First-principles data

Formula & Space group & Case & Method & Remark & Result \\
\hline
indium zinc oxide (amorphous, 1 In per 3 Zn) & - & O atom (bonded to 2 In and 1 Zn; to 2 In and 2 Zn without the defect; 2.89 Å from the defect) at an O vacancy holding one H (charge -1; as H on metal; the missing O was bonded to 3 In and 1 Zn; nearest metals Zn at 1.8 Å, In at 1.9 Å, Zn at 2.0 Å, In at 2.8 Å and In at 3.7 Å) & HSE06 on r2SCAN geometries & such values missed their lab check; a learned potential made the glass; it may ionize in a larger cell; metals trap two of the electrons, and in HSE06 such forms are almost never as stable as charge +1; includes a lasting rearrangement of the glass & quadrupole coupling C_Q of ¹⁷O 4.54 MHz \\
monoclinic HfO2(-111) after fluorination to a coverage of 18.3 F/nm² & - & one impact of a neutral 25 eV Xe atom, normal incidence, aim point 0.1 Å from the highest-lying Hf, line–atom distances 0.54 Å (F, 1.8 Å above top) and 0.10 Å (Hf, at top), 0 K slab, depth = distance below the highest host atom, negative when above & r2SCAN molecular dynamics & the total energy wasn't well conserved; one trajectory, not a mean & gain in potential energy (at 77.2 fs) 13.12 eV; gain in potential energy (at 104.1 fs) 10.27 eV; gain in potential energy (at 144.9 fs) 15.38 eV; gain in potential energy (at 186.9 fs) 13.72 eV; gain in potential energy (at 228 fs) 12.48 eV; gain in potential energy (at 270 fs) 11.50 eV \\
gaseous BEt3 & - & name: triethylborane & G0W0@ωB97X-D3(BJ)//ωB97X-D3(BJ) & not checked against measurements & binding energy of occupied level 8 (counted from the highest, with levels of like energy grouped) 20.2 eV; binding energy of occupied level 9 (counted from the highest, with levels of like energy grouped) 20.7 eV; binding energy of occupied level 10 (counted from the highest, with levels of like energy grouped) 23.8 eV; binding energy of occupied level 11 (counted from the highest, with levels of like energy grouped) 24.4 eV \\
NiSi(010) (clean surface, Pnma indexing, b = shortest axis) & - & Br atom (bonded to Si of the surface) of reacted TiBr4 (split into Br3Ti (on Ni and Si) and Br (on Si)), adsorbed at a surface density of 0.89 × 10¹⁴ per cm² & PBEsol ΔSCF on r2SCAN+rVV10 geometries & its lab check passed, but had no case like this; the thin slab distorts; the surface is metastable, as it has a lower form; other products may be lower & core-level Br 3d5/2 binding energy (from the Fermi level, calibrated to one measured line) 68.87 eV \\
the aqueous equilibrium [Ce(C2O4)(H2O)6]²⁺ ⇌ [Ce(C2O4)(OH)(H2O)5]⁺ + H⁺ & - & ligand, in any protonation state: oxalate & ωB97M-V/C-PCM//B3LYP-D4 with no outer waters and a literature proton hydration energy & the same calculation in ωB97M-V/SMD missed its lab check & pKa at 25 °C -10.4 \\
amorphous In-Ga-Zn oxide (In:Ga:Zn = 10:1:1) & - & O atom (bonded to 3 In; 2.67 Å from the defect) at an O vacancy with one H 2.1 Å away (charge -1; as H on metal; the missing O was bonded to 3 In and 1 Zn; the metals nearest to the vacant site are In at 1.6 Å, In at 1.8 Å, Zn at 2.4 Å, In at 2.8 Å and In at 3.5 Å) & LAK on r2SCAN geometries & such values missed their lab check; a learned potential made the glass; it may ionize in a larger cell; metals trap two of the electrons, and in HSE06 such forms are almost never as stable as charge +1 & quadrupole coupling C_Q of ¹⁷O 4.43 MHz \\
α-Al2O3 & R-3c & Hf on Al's site next to interstitial H, charge +1, spin 1/2, about C1 symmetry, nucleus: Hf with 1 H at 1.92 Å and 6 O at 1.99 to 2.11 Å, part of the defect, 1.92 Å from the atom with the most spin & r2SCAN on HSE06 geometries & this charge is never the stable one; the isotropic part lacks core polarization & isotropic ¹⁷⁷Hf hyperfine coupling a 49.5 MHz; axial ¹⁷⁷Hf hyperfine coupling b (A∥ = a + 2b) 14.9 MHz \\
•In≡P2O dangling bond with an added F, near the HfO2/InP(001) interface with In termination & - & in InP, 1.0 Å from the lower cation-terminated InP(001)/HfO2 interface (no. 2) & HISS & one site in one model; one charge is only metastable; a lower structure may be missing; the passivant also bonds to other atoms; the passivant doesn't stay bonded at the defect; the defect moves or rebonds away from this site; its depth differs with its charge; the same calculation in HSE06 missed its lab check & transition level above valence band of InP (+2/+1) 2.51 eV \\
additional C atom in a-Ru70Ta30 & - & in one cell, at the most stable site, with nearby atoms Ru 1.98, Ru 2.01, Ru 2.12, Ru 2.14, Ta 2.15, Ta 2.31 Å away, without zero-point energy & r²SCAN & not checked against measurements; a learned potential made the glass & solution energy at the most stable site (per atom, from diamond) -0.27 eV \\
gaseous C2F6 & - & name: hexafluoroethane & G0W0@ωB97X-D3(BJ)//ωB97X-D3(BJ) & - & binding energy of occupied level 1 (counted from the highest, with levels of like energy grouped) 14.6 eV; binding energy of occupied level 2 (counted from the highest, with levels of like energy grouped) 16.2 eV; binding energy of occupied level 3 (counted from the highest, with levels of like energy grouped) 16.5 eV; binding energy of occupied level 4 (counted from the highest, with levels of like energy grouped) 17.2 eV; binding energy of occupied level 5 (counted from the highest, with levels of like energy grouped) 17.9 eV; binding energy of occupied level 6 (counted from the highest, with levels of like energy grouped) 18.4 eV \\
amorphous SiO2 surface model (OH coverage = 4.1 nm⁻²) & - & band of the antisymmetric C-H stretch of CH3 bonded to Si (4 modes per cell) at the reacting site after the step O-H* + SiMe3(NC4H8) → O-SiMe2(NC4H8)* + CH4, slab model with a cell area of 1.5 nm² & rev-vdW-DF2 & not checked against measurements; one small patch, and a learned potential made the glass; the product may have lower forms & infrared intensity (per cell, field normal to the surface) 11 km/mol \\
gallium zinc oxide (amorphous, 1 Ga per 1 Zn) & - & Zn atom (with a share of the trapped electrons; neighbours O at 1.93, 2.00 and 2.12 Å; nearest metal Ga at 2.56 Å; 1.77 Å from the defect) at an O vacancy (charge 0; the missing O was bonded to 1 Ga and 2 Zn; nearest metals Ga at 1.5 Å, Zn at 1.8 Å, Zn at 2.1 Å, Ga at 2.8 Å and Ga at 3.3 Å) & r²SCAN & a learned potential made the glass & gain of s electrons in the atom's sphere (relative to the same atom without the defect) 0.06 \\
monoclinic HfO2(001) on amorphous SiO2 & - & O atom (bonded to 4 Hf at 2.17 to 2.22 Å; 3.2 Å from the defect's centre; 2.6 Å into the monoclinic HfO2 from the interface) at an O vacancy (charge +1; spin moment 1 μB; 0.8 Å into the monoclinic HfO2 from the interface) in a stack & PBEsol ΔSCF on HSE06 geometries & atoms' shifts narrowly missed their lab check; one small model of the interface; the mean of any spin-split line & core-level O 1s binding-energy shift (relative to the same atom without the defect) 0.37 eV \\
interstitial Re in amorphous W39Si23N38 & - & atom relaxed after insertion at the largest voids, unweighted mean over sites & r²SCAN & a learned potential made the glass & Bader charge of Re (at the easiest hop's saddle) -0.04 e; Bader volume of Re (at the easiest hop's saddle) 18.0 Å³; magnetic moment of Re (at the easiest hop's saddle) 0 μB; distance from Re to its nearest atom (at the easiest hop's saddle) 2.05 Å \\
Al/Rh-terminated RhAl(110) with B in a subsurface interstitial position & - & 1.3 B/nm², most stable site at a depth of 2.15–4.3 Å & RPBE on rescaled rev-vdW-DF2 geometries & the same calculation in rev-vdW-DF2 missed its lab check on pure metals & absorption energy (B taken from gaseous BH3 minus 3/2 H2, negative if exothermic) 2.26 eV; energy relative to B on the surface 2.40 eV \\
β-Si3N4(0001) with 6.0 NH2 and 6.0 NH per nm² & - & band of the umbrella of CH3 bonded to C (one mode per cell) at the reacting site after the step N-H* + Ru(EtCp)(dmpd) → N-Ru(EtCp)* + Hdmpd (dmpd = 2,4-dimethylpentadienyl), 1.5 nm² cell & rev-vdW-DF2 & not checked against measurements; the product may have lower forms & infrared intensity (per cell, field normal to the surface) 2.0 km/mol \\
NH2 adsorbed on a bare GaSb(110) slab & - & molecular adsorption, coverage 0.63 nm⁻² & HSE06-D3//r2SCAN+rVV10 & the same calculation in r2SCAN+rVV10 missed its lab check & adsorption energy (negative if bound) -2.05 eV \\
hydrogen interstitial (H_i) in amorphous In-Ge oxide with In:Ge = 5:1 & - & model 2 (155 atoms/cell) & HSE06 (relaxed in HSE06) + transition-state theory with r2SCAN prefactors & a learned potential made the glass; the activation energy is too high, to judge by measurements on In-Ga-Zn oxides; corrected for the glass's own relaxation & log10 of the defect's diffusivity in cm²/s (charge +1, at 100 °C) -19.7; log10 of the defect's diffusivity in cm²/s (charge +1, at 200 °C) -15.9; log10 of the defect's diffusivity in cm²/s (charge +1, at 300 °C) -13.5; log10 of the defect's diffusivity in cm²/s (charge +1, at 400 °C) -11.8 \\
monoclinic ZrO2 & P21/c & Ca on Zr's site next to Cl on O's site, charge -2, spin 1/2, on the O site with 3 Zr at a mean 2.09 Å, about C1 symmetry, nucleus: Zr with 7 O at 2.07 to 2.29 Å, 3.11 Å from the atom with the most spin & HSE06 & hardly checked against measurements for such a metal; much of the isotropic part may be the PAW potential's error; the isotropic part is numerically unsure by about 3 MHz; the orbital term is left out, and may be large; the isotropic part lacks core polarization & principal ⁹¹Zr hyperfine value (smallest in size) 16.8 MHz; principal ⁹¹Zr hyperfine value (middle in size) 35.0 MHz; principal ⁹¹Zr hyperfine value (largest in size) 42.8 MHz \\
a Ge dangling bond (backed by two Si and one Ge) near the interface of SiO2 on relaxed Si0.75Ge0.25(001) & - & 1.4 Å into the Si0.75Ge0.25 from interface 1, total charge 0, reaction: Ge• + H2O → Ge-OH + H & LC-ωPBE + transition-state theory with a kT/h prefactor & one path at one site in one model; the bonds that change differ from those named; the released atom ends up bonded, not free; more than one step, with one saddle converged; not checked against measurements & log10 of the zero-point-corrected forward rate per second (at 125 °C) -8.4; log10 of the zero-point-corrected forward rate per second (at 400 °C) 0.5 \\
aqueous half-reaction [Fe(C10H12N2O8)(H2O)]⁻ + e⁻ ⇌ [Fe(C10H12N2O8)]²⁻ + H2O & - & ligand, in any protonation state: ethylenediaminetetraacetate & r2SCAN-D4/SMD//B3LYP-D4 with no outer waters and a literature proton hydration energy & the same calculation in ωB97M-V/SMD missed its lab check; the method's mean absolute error on like measurements is 0.26 V & standard reduction potential vs SHE -0.54 V \\
bare MgO(100) & - & ligand transfer O* + MoF6 → O-MoF5* + F*, which hands F to a top Mg atom (originally bonded to 5 O), 1.41 nm² cell & r2SCAN+rVV10 & not checked against measurements; includes a rearrangement of the surface; its electronic state is in doubt; the path was followed in a higher electronic state & reaction energy (from the separated reactants to the product) -1.06 eV \\
SiHCH3(a) → SiCH3(a) + H(a) on Ti5Si3(0001)-Si/Ti & - & - & optB88-vdW//rev-vdW-DF2 & not checked against measurements; the program warned about an electronic state & reaction energy (each species adsorbed separately) -0.80 eV \\
one Cr atom on free-standing pristine graphene, at 2% biaxial tension & - & - & r2SCAN+rVV10 & this method missed its lab check & binding energy (at its deepest site, against the free atom, positive if bound) 0.50 eV; energy relative to the free atom (at the transition state for passing through) 7.13 eV; energy relative to bulk Cr (at its deepest site) 3.25 eV; energy relative to bulk Cr (at the transition state for passing through) 10.88 eV \\